Calculated properties

Compound, Symmetry, Case, Functional, Remark, Result, expt.
titanium(II) bromide (TiBr2), C2/m, "isolated sheet, 1L", rev-vdW-DF2, -, calculated min. direct gap 0.399 eV, -
Al6Rh5Ru, Immm, -, HSE03, -, calculated bandgap 0.0 eV, -
IrMo, -, "slab cut parallel to the (110) plane, parent-cubic {100} orientation, thickness of about 10 Å, with replacement of the outermost iridium by copper", r2SCAN, -, WF 4.1 eV, -
Sc5Sb4S, I4/mmm, -, PET-OMAD-S (machine-learned potential), -, formation enthalpy -1.2 eV per atom, -
SnPd4Mg5, P4/mmm, -, SevenNet-l3i5 (machine-learned potential), -, B0 82 GPa, -
Ag3SiTe4, Pmn21, "(010) facet, film thickness 7.6 Å", PBEsol, -, surface energy 0.2 J/m², -
CdNaRbO2, -, "slab cut parallel to the (001) plane, thickness ≈ 7 Å, indices referred to the ordered cell, Cs substituted for the outermost Rb", LDA, -, ionization energy 3.7 eV, -
Pd8Cr, I4/mmm, "(100) facet, film thickness 4.1 Å", PBEsol, not the ground state, density of electronic states g(E) within roughly 0.2 eV on either side of the Fermi level 2.032 states/eV per atom; spin polarization near EF 25.93 %; highest spin moment of any atom 2.832 μB, -
SnKH, P21/m, "(010) facet, film thickness 11.4 Å", PBEsol, -, electron affinity χ 2.7 eV, -
NiRhScSi3, C2/m, "Sn at the Si position (Sn_Si) (3-fold site), 1 out of 24", r2SCAN, -, density of electronic states g(E) within roughly 0.4 eV on either side of the Fermi level 0.350 states/eV per atom, -
AlRu3NbTi, Amm2, -, PET-MAD-S 1.6 (machine-learned potential), without LO-TO splitting, top zone-centre optical mode 309 1/cm, -
IrTa, Pmma, "W at the Ir position (W_Ir) (site 1 of 2), 16.7% W doping", r2SCAN+rVV10, -, density of electronic states g(E) within roughly 0.4 eV on either side of the Fermi level 0.681 states/eV per atom, -
CsNaTe, P4/nmm, "(100) surface, 7.9 Å film", HSE06, -, average nearest-neighbor distance ⟨dNN⟩ 3.270 angstrom; geometric slab thickness excluding atomic radii 5.173 angstrom; minimum distance between any two atoms 2.969 angstrom, -
BaAuGa, P213, "neutral Ga vacancy, 24-atom cell, from the pure elements", HSE06, doubtful: it includes the strain energy of another functional's geometry, E_form 1.8 eV, -
InIr4Ca2Ge3, C222, "Co at the Ir position (Co_Ir) (site 1 of 3), 1 out of 12", r2SCAN, -, density of electronic states g(E) within roughly 0.4 eV on either side of the Fermi level 0.417 states/eV per atom, -
ordered GaAs0.5Sb0.5, Pmn21, "(100) facet, film thickness 6.2 Å", r2SCAN, -, calculated min. direct gap 0.376 eV, "bulk GaAs0.5Sb0.5 (alloy, F-43m): band gap 0.81 eV"